Relaxed structures from a DFT study of Hf on Al's site next to Si on Al's site in Al2O3 (C2/m)

They can include metastable forms, forms that only their symmetry keeps from distorting, and reference structures, such as a clean host or a free molecule. Many lattices were held, and may come from another functional. Learned potentials proposed many of the starting structures, and made any amorphous part.

A supercell with the defect (38 Al, 1 Hf, 60 O and 1 Si atoms, charge -2), relaxed in r2SCAN:
100
Lattice="4.5511 -7.275 5.4425 -4.5511 -7.275 -5.4425 2.7066 0 -10.9108" pbc="T T T"
Al -1.187 -7.265 -14.762
O -0.795 -7.231 -13.071
Al -1.111 -8.716 -11.989
Al -1.148 -5.786 -11.901
O 0.689 -11.736 -11.313
O 0.688 -8.631 -11.313
O 0.733 -5.806 -11.301
O 0.796 -2.908 -11.267
O -1.286 -7.222 -10.604
Al 0.599 -7.165 -10.013
Al 0.597 -4.339 -9.902
O 2.455 -13.093 -9.637
Hf 0.194 -10.184 -9.565
O 2.455 -7.275 -9.636
O 2.434 -4.37 -9.591
O 2.434 -1.448 -9.59
O 2.446 -10.183 -9.483
Al 3.377 -11.638 -9.285
Al 3.377 -8.729 -9.285
Al -2.471 -7.318 -9.278
Al 3.364 -5.827 -9.319
Al 3.349 -2.909 -9.33
O 0.214 -12.058 -8.751
O 0.214 -8.31 -8.752
O 0.286 -5.761 -8.81
O 0.307 -2.909 -8.758
O 3.846 -2.909 -7.691
O 3.842 -11.65 -7.596
O 3.842 -8.718 -7.595
O 3.756 -5.861 -7.628
O -2.164 -7.27 -7.548
Al 0.615 -11.432 -7.128
Al 0.615 -8.936 -7.129
Al 0.684 -5.92 -7.113
Al 0.738 -2.909 -7.047
O 1.592 -12.983 -6.78
O 1.592 -7.385 -6.779
O 1.593 -4.435 -6.85
O 1.593 -1.383 -6.85
O 1.795 -10.184 -6.543
Al 3.55 -10.184 -6.452
Al 3.403 -7.306 -6.458
Al 3.44 -4.377 -6.546
Al -2.484 -8.692 -6.37
Al -2.439 -5.804 -6.438
O 5.284 -7.286 -5.858
O -0.64 -11.644 -5.773
O -0.641 -8.723 -5.774
O -0.586 -5.815 -5.823
O -0.578 -2.908 -5.808
O 3.068 -2.909 -5.461
O 3.265 -5.87 -5.161
O 3.355 -11.644 -5.063
O 3.355 -8.723 -5.063
O -2.584 -7.251 -5.062
Al 5.15 -5.928 -4.57
Al 5.148 -8.753 -4.459
Al -0.72 -7.28 -4.467
Al -0.716 -4.343 -4.461
Al -0.767 -10.184 -4.435
O 1.115 -13.128 -4.114
O 1.069 -10.183 -4.059
O 1.115 -7.239 -4.114
O 1.169 -4.259 -4.091
O 1.171 -1.558 -4.091
Al 2.028 -11.644 -3.859
Al 2.028 -8.722 -3.859
Al 2.081 -5.773 -3.835
Si 2.193 -2.909 -3.669
O 4.837 -7.332 -3.367
O -1.055 -11.655 -3.297
O -1.054 -8.713 -3.297
O -1.017 -5.804 -3.345
O -1.019 -2.908 -3.3
O 2.418 -11.632 -2.134
O 2.418 -8.735 -2.134
O 2.388 -5.822 -2.105
O 1.935 -2.908 -1.988
Al 5.235 -7.172 -1.67
Al -0.697 -11.631 -1.582
Al -0.696 -8.737 -1.581
Al -0.695 -5.854 -1.628
Al -0.56 -2.908 -1.6
O 0.268 -13.075 -1.323
O 0.249 -10.184 -1.269
O 0.267 -7.292 -1.324
O 0.214 -4.441 -1.234
O 0.214 -1.376 -1.233
Al 2.111 -10.183 -0.998
Al 2.112 -7.288 -0.995
Al 2.067 -4.4 -0.927
O 3.965 -7.277 -0.38
O 1.976 -11.627 0.37
O 1.977 -8.74 0.37
O 1.966 -5.841 0.381
O 1.954 -2.909 0.415
Al 3.836 -8.749 0.981
Al 3.832 -5.813 0.976
O 3.535 -7.288 2.098
Al 3.856 -7.238 3.815

A supercell with the defect (38 Al, 1 Hf, 60 O and 1 Si atoms, charge -2), relaxed in HSE06:
100
Lattice="4.5511 -7.275 5.4425 -4.5511 -7.275 -5.4425 2.7066 0 -10.9108" pbc="T T T"
Al -1.19 -7.265 -14.762
O -0.801 -7.232 -13.071
Al -1.111 -8.717 -11.992
Al -1.151 -5.787 -11.901
O 0.688 -11.734 -11.316
O 0.688 -8.632 -11.317
O 0.733 -5.808 -11.303
O 0.794 -2.909 -11.269
O -1.287 -7.221 -10.604
Al 0.599 -7.164 -10.014
Al 0.596 -4.339 -9.901
O 2.456 -13.092 -9.638
Hf 0.189 -10.184 -9.564
O 2.456 -7.275 -9.637
O 2.433 -4.37 -9.594
O 2.433 -1.447 -9.593
O 2.443 -10.184 -9.48
Al 3.374 -11.638 -9.284
Al 3.374 -8.73 -9.284
Al -2.469 -7.319 -9.277
Al 3.361 -5.827 -9.319
Al 3.346 -2.909 -9.333
O 0.213 -12.054 -8.758
O 0.214 -8.314 -8.758
O 0.289 -5.761 -8.81
O 0.31 -2.909 -8.758
O 3.842 -2.909 -7.695
O 3.839 -11.651 -7.595
O 3.839 -8.717 -7.595
O 3.751 -5.86 -7.628
O -2.165 -7.27 -7.547
Al 0.614 -11.431 -7.131
Al 0.615 -8.937 -7.132
Al 0.686 -5.92 -7.114
Al 0.74 -2.909 -7.046
O 1.589 -12.981 -6.781
O 1.589 -7.385 -6.781
O 1.592 -4.434 -6.849
O 1.591 -1.384 -6.849
O 1.795 -10.184 -6.54
Al 3.547 -10.184 -6.452
Al 3.4 -7.306 -6.459
Al 3.44 -4.375 -6.549
Al -2.483 -8.691 -6.369
Al -2.439 -5.804 -6.437
O 5.284 -7.284 -5.861
O -0.64 -11.645 -5.772
O -0.641 -8.723 -5.773
O -0.586 -5.814 -5.824
O -0.578 -2.909 -5.808
O 3.075 -2.908 -5.462
O 3.264 -5.871 -5.161
O 3.355 -11.646 -5.06
O 3.355 -8.722 -5.06
O -2.584 -7.251 -5.059
Al 5.149 -5.928 -4.572
Al 5.147 -8.753 -4.458
Al -0.717 -7.279 -4.467
Al -0.715 -4.343 -4.461
Al -0.765 -10.184 -4.434
O 1.117 -13.13 -4.113
O 1.071 -10.184 -4.058
O 1.117 -7.237 -4.114
O 1.175 -4.256 -4.088
O 1.176 -1.562 -4.087
Al 2.026 -11.645 -3.858
Al 2.026 -8.722 -3.858
Al 2.082 -5.772 -3.834
Si 2.192 -2.91 -3.663
O 4.84 -7.332 -3.368
O -1.05 -11.655 -3.298
O -1.049 -8.712 -3.298
O -1.011 -5.803 -3.346
O -1.016 -2.909 -3.3
O 2.414 -11.632 -2.132
O 2.414 -8.735 -2.133
O 2.387 -5.822 -2.104
O 1.938 -2.908 -1.985
Al 5.237 -7.172 -1.671
Al -0.695 -11.632 -1.582
Al -0.695 -8.736 -1.582
Al -0.692 -5.853 -1.628
Al -0.559 -2.909 -1.6
O 0.267 -13.076 -1.322
O 0.248 -10.184 -1.267
O 0.267 -7.291 -1.323
O 0.215 -4.44 -1.234
O 0.214 -1.378 -1.233
Al 2.109 -10.184 -0.998
Al 2.112 -7.289 -0.995
Al 2.068 -4.401 -0.926
O 3.965 -7.279 -0.381
O 1.976 -11.626 0.372
O 1.976 -8.741 0.372
O 1.967 -5.841 0.383
O 1.955 -2.909 0.417
Al 3.836 -8.75 0.982
Al 3.834 -5.813 0.976
O 3.541 -7.289 2.097
Al 3.859 -7.24 3.815

A supercell with the defect (38 Al, 1 Hf, 60 O and 1 Si atoms, charge -2), relaxed in PBEsol:
100
Lattice="4.5511 -7.275 5.4425 -4.5511 -7.275 -5.4425 2.7066 0 -10.9108" pbc="T T T"
Al -1.182 -7.262 -14.76
O -0.77 -7.227 -13.068
Al -1.112 -8.708 -11.986
Al -1.146 -5.781 -11.904
O 0.687 -11.723 -11.295
O 0.686 -8.643 -11.295
O 0.731 -5.802 -11.296
O 0.811 -2.909 -11.266
O -1.289 -7.224 -10.618
Al 0.594 -7.164 -10.013
Al 0.6 -4.337 -9.907
O 2.445 -13.091 -9.633
Hf 0.198 -10.184 -9.575
O 2.446 -7.276 -9.632
O 2.433 -4.37 -9.579
O 2.433 -1.447 -9.579
O 2.425 -10.183 -9.479
Al 3.376 -11.636 -9.286
Al 3.377 -8.731 -9.286
Al -2.46 -7.324 -9.276
Al 3.369 -5.83 -9.317
Al 3.356 -2.908 -9.32
O 0.182 -12.056 -8.753
O 0.182 -8.311 -8.754
O 0.263 -5.76 -8.814
O 0.29 -2.909 -8.762
O 3.868 -2.908 -7.676
O 3.86 -11.648 -7.598
O 3.86 -8.719 -7.598
O 3.781 -5.865 -7.625
O -2.15 -7.268 -7.544
Al 0.612 -11.429 -7.13
Al 0.612 -8.938 -7.131
Al 0.677 -5.924 -7.117
Al 0.737 -2.909 -7.051
O 1.597 -4.437 -6.857
O 1.597 -1.379 -6.857
O 1.593 -12.976 -6.789
O 1.592 -7.391 -6.789
O 1.797 -10.184 -6.535
Al 3.56 -10.184 -6.455
Al 3.405 -7.311 -6.461
Al 3.44 -4.383 -6.543
Al -2.481 -8.689 -6.37
Al -2.439 -5.801 -6.436
O 5.282 -7.29 -5.853
O -0.638 -11.646 -5.769
O -0.639 -8.722 -5.77
O -0.585 -5.812 -5.818
O -0.577 -2.908 -5.806
O 3.052 -2.908 -5.45
O 3.263 -5.867 -5.175
O 3.357 -11.643 -5.074
O 3.357 -8.724 -5.074
O -2.582 -7.245 -5.065
Al 5.145 -5.929 -4.57
Al 5.151 -8.755 -4.465
Al -0.718 -7.276 -4.467
Al -0.714 -4.343 -4.462
Al -0.766 -10.184 -4.435
O 1.116 -13.132 -4.114
O 1.065 -10.184 -4.051
O 1.116 -7.234 -4.114
O 1.163 -4.26 -4.097
O 1.165 -1.557 -4.096
Al 2.034 -11.646 -3.86
Al 2.033 -8.721 -3.861
Al 2.091 -5.767 -3.833
Si 2.2 -2.91 -3.68
O 4.814 -7.332 -3.371
O -1.07 -11.656 -3.3
O -1.07 -8.711 -3.3
O -1.03 -5.804 -3.349
O -1.026 -2.909 -3.299
O 2.433 -11.632 -2.133
O 2.432 -8.735 -2.133
O 2.402 -5.825 -2.101
O 1.907 -2.908 -1.992
Al 5.228 -7.168 -1.674
Al -0.704 -11.627 -1.582
Al -0.705 -8.74 -1.581
Al -0.702 -5.858 -1.631
Al -0.529 -2.909 -1.603
O 0.267 -13.07 -1.322
O 0.252 -10.184 -1.264
O 0.267 -7.297 -1.322
O 0.219 -4.456 -1.218
O 0.219 -1.363 -1.218
Al 2.114 -10.184 -1.001
Al 2.112 -7.291 -0.994
Al 2.07 -4.403 -0.927
O 3.967 -7.28 -0.375
O 1.974 -11.624 0.365
O 1.975 -8.744 0.365
O 1.969 -5.847 0.377
O 1.956 -2.909 0.409
Al 3.838 -8.75 0.981
Al 3.833 -5.816 0.976
O 3.522 -7.289 2.094
Al 3.85 -7.234 3.812

A supercell with the defect (38 Al, 1 Hf, 60 O and 1 Si atoms, charge -2), relaxed in RPBE:
100
Lattice="4.5511 -7.275 5.4425 -4.5511 -7.275 -5.4425 2.7066 0 -10.9108" pbc="T T T"
Al -1.183 -7.262 -14.76
O -0.75 -7.226 -13.075
Al -1.107 -8.708 -11.993
Al -1.142 -5.781 -11.909
O 0.692 -11.724 -11.295
O 0.691 -8.643 -11.295
O 0.738 -5.802 -11.293
O 0.81 -2.908 -11.261
O -1.295 -7.223 -10.624
Al 0.59 -7.163 -10.009
Al 0.593 -4.337 -9.899
O 2.441 -13.089 -9.624
Hf 0.191 -10.184 -9.571
O 2.442 -7.278 -9.624
O 2.429 -4.37 -9.575
O 2.429 -1.446 -9.574
O 2.43 -10.184 -9.476
Al 3.38 -11.636 -9.285
Al 3.38 -8.731 -9.285
Al -2.456 -7.324 -9.276
Al 3.368 -5.83 -9.317
Al 3.355 -2.908 -9.319
O 0.244 -5.759 -8.808
O 0.274 -2.909 -8.754
O 0.155 -8.302 -8.746
O 3.886 -2.909 -7.683
O 3.879 -11.648 -7.602
O 3.879 -8.719 -7.602
O 3.8 -5.866 -7.632
O -2.141 -7.266 -7.546
Al 0.61 -11.425 -7.133
Al 0.61 -8.942 -7.134
Al 0.677 -5.928 -7.118
Al 0.742 -2.909 -7.048
O 1.6 -4.441 -6.866
O 1.599 -1.376 -6.866
O 1.597 -12.974 -6.796
O 1.596 -7.393 -6.796
Al 3.444 -4.384 -6.55
O 1.802 -10.184 -6.54
Al 3.563 -10.184 -6.459
Al 3.408 -7.311 -6.466
Al -2.477 -8.688 -6.372
Al -2.435 -5.8 -6.44
O 5.288 -7.29 -5.85
O -0.634 -11.645 -5.77
O -0.634 -8.723 -5.771
O -0.579 -5.812 -5.816
O -0.571 -2.908 -5.805
O 3.041 -2.908 -5.46
O 3.256 -5.868 -5.181
O 3.352 -11.643 -5.075
O 3.352 -8.724 -5.075
O -2.586 -7.245 -5.065
Al 5.141 -5.929 -4.567
Al 5.144 -8.755 -4.456
Al -0.72 -7.276 -4.463
Al -0.717 -4.343 -4.458
Al -0.769 -10.184 -4.431
O 1.115 -13.133 -4.111
O 1.115 -7.234 -4.111
O 1.163 -4.262 -4.093
O 1.164 -1.555 -4.093
O 1.063 -10.184 -4.048
Al 2.034 -11.646 -3.861
Al 2.033 -8.721 -3.861
Al 2.096 -5.767 -3.833
Si 2.202 -2.91 -3.68
O 4.795 -7.333 -3.365
O -1.08 -11.657 -3.296
O -1.08 -8.71 -3.296
O -1.043 -5.803 -3.344
O 4.706 -4.791 -3.303
O -1.042 -2.908 -3.295
O 2.446 -11.632 -2.138
O 2.445 -8.735 -2.138
O 2.411 -5.826 -2.103
O 1.936 -2.908 -1.992
Al 5.228 -7.164 -1.675
Al -0.703 -11.628 -1.582
Al -0.703 -8.74 -1.581
Al -0.701 -5.857 -1.63
Al -0.544 -2.909 -1.601
O 0.27 -13.071 -1.324
O 0.253 -10.184 -1.266
O 0.27 -7.296 -1.324
O 0.22 -4.45 -1.226
O 0.22 -1.368 -1.226
Al 2.118 -10.184 -1.005
Al 2.116 -7.292 -0.997
Al 2.074 -4.403 -0.929
O 3.972 -7.28 -0.373
O 1.972 -11.624 0.364
O 1.972 -8.743 0.364
O 1.964 -5.847 0.378
O 1.952 -2.908 0.412
Al 3.835 -8.749 0.985
Al 3.831 -5.816 0.98
O 3.509 -7.289 2.099
Al 3.851 -7.235 3.813
